Q: What does PBEsol on r2SCAN geometries give for Mg substituting for Rh at the (111) coherent twin boundary in Rh (rhodium) (Fm$\bar{3}$m) (remark: not checked against measurements)?
A: The fault segregation energy on the r2SCAN ground-state site near the fault, not the most stable site in this method, negative means binding is -0.074 eV.

Task: estimate the PBEsol on HSE06 geometries result for the Al$_{\mathrm{Ti}}$–F$_{\mathrm{O}}$ center in antiferrodistortive strontium titanate (charge +1, spin 1/2, on the O site with 4 Sr and 2 Ti at a mean 2.49 Å, about C1 symmetry, nucleus: Al with 5 O at 1.87 to 1.88 Å and 1 F at 2.00 Å, part of the defect, 1.87 Å from the atom with the most spin) (remark: some of the distortion may be the host's own; the isotropic part lacks core polarization).
Answer: a$_{iso}$(²⁷Al) -19.7 MHz and axial part b of the aluminum-27 hyperfine interaction (A∥ = A$_{iso}$ + 2b) -0.64 MHz

Q: What does rev-vdW-DF2 give for SiH$_{2}$I$_{2}$ on the Ni-terminated (100) surface of δ-Ni$_{2}$Si (axes b < a < c) bearing 5.7 CO species per nm² (slab cell with a surface area of 1.05 nm²) (remark: this method missed its lab check on clean surfaces; the layer rearranges into a higher form than its reference, and a lower one may exist; it may split as it lands; an adsorbate has partly split; an adsorbed state may be short-lived)?
A: The ΔΔE_ads vs. clean surface (positive = weaker binding) is 0.98 eV.

Task: estimate the LAK on r2SCAN geometries result for a Zn atom (bonded to 4 O at 1.96 to 2.07 Å) in a-InGaZnO (In:Ga:Zn = 1:1:4) (melt-quench model no. 6, without defects) (remark: such values missed their lab check; a learned potential made the glass).
Answer: nuclear quadrupole coupling constant C_Q of ⁶⁷Zn 13.7 MHz

Q: What does rev-vdW-DF2//r2SCAN+rVV10 give for the reaction Zr-O-H* + TiCl4 → Zr-O-TiCl3* + HCl (next cycle's ligand exchange; following O-H* + ZrCl4 → O-ZrCl3* + HCl and then O-ZrCl3* + H2O → O-ZrCl2(OH)* + HCl and then O-ZrCl2(OH)* + H2O → O-ZrCl(OH)2* + HCl and then O-ZrCl(OH)2* + H2O → O-Zr(OH)3* + HCl; the grafted Zr is bonded to one O and one OH of the surface) on α-cristobalite SiO2(101) with 4.9 single silanols per nm² (1.63 nm² cell) (remark: not checked against measurements; other bonds change too)?
A: The energy of the separated products relative to the separated reactants is -0.16 eV, the energy of reaction with all products still adsorbed, relative to the isolated reactants is -0.42 eV and the ΔE for desorption of the volatile product is 0.25 eV.

Task: estimate the DD-r2SCAN result for the Sr$_{\mathrm{Zr}}$–V$_{\mathrm{O}}$ center in monoclinic zirconia (P2$_{1}$/c) (global-minimum configuration found for each charge state) (remark: not checked against measurements).
Answer: relaxation volume (charge state -1, electron reservoir at the VBM) 8.2 Å³ and relaxation volume at charge -1, Fermi level at the bottom of the conduction band 7.9 Å³

Q: What does r2SCAN on HSE06 geometries give for the Nb$_{\mathrm{Hf}}$–Sn$_{\mathrm{Hf}}$ center in monoclinic hafnium oxide (charge -2, spin 1/2, about C1 symmetry, nucleus: Hf with 7 O at 2.05 to 2.23 Å, 3.39 Å from the atom with the most spin) (remark: hardly checked against measurements for such a metal; the isotropic part lacks core polarization)?
A: The isotropic hyperfine coupling constant of ¹⁷⁷Hf is 15.5 MHz and the ¹⁷⁷Hf dipolar HFC A$_{dip}$ (A∥ = A$_{iso}$ + 2A_dip) is 0.23 MHz.

Task: estimate the ωB97X-D3(BJ) result for the reaction of Ta(OH)I$_{4}$ with H$_{2}$O to form Ta(OH)$_{2}$I$_{3}$ and HI in the gas phase.
Answer: Ta-O distance (new bond, first product) 1.88 Å, Mayer's bond order for the new tantalum-oxygen bond in the first-listed product 1.25, Hirshfeld charge of Ta in the first product 0.54 e, length of the newly formed H–I bond in the second product 1.61 Å and MBO of the newly formed H–I bond in product 2 0.99

Task: estimate the B3LYP-D4/C-PCM result for TS2 of aqueous H$_{2}$PO$_{4}$⁻ etching of the Si-O bond in Si(CH$_{3}$)(OH)$_{2}$-OSi(OH)$_{3}$, a low-k organosilicate glass cluster (3 further explicit waters, etchant at 1 mol/L, associative path; at this point: Si-O breaks and H transfer).
Answer: r(Si–O_leaving) 2.001 Å and unsigned wavenumber of the imaginary mode 683 cm^-1

Task: estimate the r²SCAN result for an O atom (neighbours Ga at 1.84 Å (which has 4 O), Ga at 1.89 Å (4 O), Ga at 1.95 Å (5 O); 2.39 Å from the defect) at an O vacancy holding one H (charge +1; as H on metal; the missing O was bonded to 4 Ga; nearest metals Ga at 1.9 Å, Ga at 2.2 Å, Ga at 2.3 Å, Ga at 2.5 Å and Ga at 3.3 Å) in amorphous In-Ga oxide (In:Ga = 1:5) (remark: not checked against measurements; a learned potential made the glass; without the cell's charged background, about 0.2 eV higher per unit of positive charge; with the core hole its sign may differ).
Answer: initial-state O 1s core-level binding energy shift relative to the O average in the defect-free film 0.54 eV and defect-induced initial-state shift in the O 1s binding energy of the same atom 0.68 eV

Q: What does r2SCAN+rVV10//rev-vdW-DF2 give for surface decomposition of CH$_{3}$C* to CH$_{2}$C* + H* on the Al termination of Ni$_{2}$Al$_{3}$(10$\bar{1}$1) (remark: the same calculation in rev-vdW-DF2 missed its lab check)?
A: The forward barrier E$_{a}$,fwd, referenced to the adsorbed reactant is 1.38 eV.

Task: estimate the r²SCAN result for an In atom (bonded to 4 O; to 5 O without the defect; 2.02 Å from the defect) at an O vacancy (charge +2; the missing O was bonded to 2 In and 1 Ga; nearest metals Ga at 1.8 Å, In at 2.0 Å, In at 2.5 Å, In at 3.4 Å and Zn at 3.5 Å) in a-InGaZnO (In:Ga:Zn = 3:1:1) (remark: not checked against measurements; a learned potential made the glass; includes a lasting rearrangement of the glass; without the cell's charged background, about 0.2 eV higher per unit of positive charge; with the core hole its sign may differ).
Answer: initial-state In 1s core-level binding energy shift relative to the In average in the defect-free film 0.63 eV and defect-induced initial-state shift in the In 1s binding energy of the same atom 0.32 eV